Computed values

Crystal & Symmetry & System & Theory & Remark & Conduction band minimum below the vacuum level [eV] \\
\hline
Rb2AgBiCl6 & I4/m & (100) surface, 3.7 Å film & LDA & - & 5.4 \\
TiS$_{2}$I$_{2}$ & P-1 & two-dimensional (2D) nanosheet, 2-layer slab & HLE17 & - & 6.4 \\
Ag$_{2}$SiTe$_{3}$ (010) surface & Cc & d$_{slab}$ = 13.3 Å & PBEsol & - & 4.7 \\
BaSnNb$_{2}$O$_{8}$ (100) surface & C2/m & d$_{slab}$ = 13.5 Å & r²SCAN & - & 4.2 \\
Hg2ZnTe3 & P3m1 & (11-20) surface, 6.7 Å film & HSE12s & - & 3.8 \\
PbAl$_{2}$ZrO$_{6}$ (11-20) surface & P-3m1 & d$_{slab}$ = 5.2 Å & PBEsol & - & 2.9 \\
KCd$_{2}$Zn$_{2}$As$_{3}$ (11-20) surface & R-3m & d$_{slab}$ = 6.3 Å & PBEsol & - & 3.9 \\
Sr$_{2}$Bi$_{2}$O$_{2}$Se$_{3}$ (010) surface & C2/m & d$_{slab}$ = 4.1 Å & r²SCAN & - & 2.7 \\
Ga4Te2SeS & - & neutral Ga vacancy (site 5 of 8) in a sheet, 32-atom cell & r2SCAN+D3(BJ) & doubtful & 5.4 \\
La$_{2}$Si$_{2}$O$_{7}$ (110) surface & C2/m & d$_{slab}$ = 11.4 Å & HISS & - & 0.9 \\
ZnCN$_{2}$ (110) surface & I-42d & d$_{slab}$ = 12.4 Å & r2SCAN+D3(BJ) & - & 2.8 \\
Cs2CuAuI6 & I4/mmm & (100) surface, 12.1 Å film & r²SCAN & - & 5.1 \\
SrYAuSe$_{3}$ (010) surface & P2$_{1}$/m & d$_{slab}$ = 6.1 Å & optB88-vdW & - & 3.7 \\
ZnSb$_{2}$ (001) surface & P2$_{1}$/c & d$_{slab}$ = 8.6 Å & HSE06 & - & 3.7 \\
Y2Se3 & R-3c & (10-11) surface, 11.7 Å film & r²SCAN & - & 3.5 \\
KTlO$_{2}$ (11-20) surface & R-3m & d$_{slab}$ = 6.9 Å & LAK & - & 2.9 \\